Within SevenNet-0 (machine-learned potential), hexagonal SrAg3Si2 (P6/mmm) is found to have an incompressibility of 77 GPa. trigonal ordered GaP0.5As0.25Sb0.25 (P3m1) was studied in PET-OMat-S (machine-learned potential), where its incompressibility equals 59 GPa. Within DFT (PBEsol), rhombohedral Na4BaP2 (R-3m) is found to have an incompressibility of 31 GPa. tetragonal ScZrPd6 (P4/mmm) was studied in PET-OMat-S (machine-learned potential), where its incompressibility equals 155 GPa. Within PET-MAD-S 1.6 (machine-learned potential), hexagonal RbScTe2 (P6_3/mmc) is found to have an incompressibility of 32 GPa. monoclinic K2CaHfS4 (P2/m) was studied in DFT (PBEsol), where its incompressibility equals 46 GPa. hexagonal LaAg3Zn2 (P6/mmm) was studied in DFT (PBEsol), where its incompressibility equals 90 GPa. Within DFT (PBEsol), monoclinic ordered Zn0.25Cd0.75S0.5Te0.5 (Cm) is found to have an incompressibility of 52 GPa. Mn2CdHgS3Se (Pm) was studied in MACE-MPA-0 (machine-learned potential) (remark: not the ground state), where its incompressibility equals 46 GPa. Within PET-OMat-S (machine-learned potential), hexagonal LaCu2Al3 (P6/mmm) is found to have an incompressibility of 88 GPa. Within SevenNet-l3i5 (machine-learned potential), Ba2AgSbO6 (I4/m) is found to have an incompressibility of 91 GPa. tetragonal ordered Ta0.5Nb0.5Mo3 (P4/mmm) was studied in PET-OMat-S (machine-learned potential), where its incompressibility equals 233 GPa. tetragonal LiCuC2 (P4/mmm) was studied in SevenNet-l3i5 (machine-learned potential), where its incompressibility equals 57 GPa. Within PET-OMAD-S (machine-learned potential), tetragonal In5Ga2P7 (I-4m2) is found to have an incompressibility of 69 GPa. Nb5Hf (C2/m) was studied in PET-OMAD-S (machine-learned potential), where its incompressibility equals 133 GPa. rhombohedral ordered Mg0.6Hg0.4Te (R3m) was studied in PET-MAD-S 1.6 (machine-learned potential), where its incompressibility equals 37 GPa. Within DFT (PBEsol), rhombohedral Zr2VFe3 (R-3m) is found to have an incompressibility of 178 GPa. Within DFT (PBEsol), cubic Ti2NbPt (Fm-3m) is found to have an incompressibility of 187 GPa. Within PET-OMat-S (machine-learned potential), monoclinic LiCuGa2Se2S2 (C2) is found to have an incompressibility of 54 GPa. Within DFT (PBEsol), tetragonal CaRhGeSi2 (I4mm) is found to have an incompressibility of 105 GPa. orthorhombic Ag2HgSnSe2Te2 (Fmm2) was studied in DFT (PBEsol), where its incompressibility equals 48 GPa. Within DFT (PBEsol), tetragonal Mo2RuIr5Al4 (I4/mmm) is found to have an incompressibility of 272 GPa. trigonal Au4CuIn (P3m1) was studied in SevenNet-0 (machine-learned potential), where its incompressibility equals 99 GPa. cubic Pt6AuAs (Fm-3m) was studied in PET-OMat-S (machine-learned potential), where its incompressibility equals 205 GPa.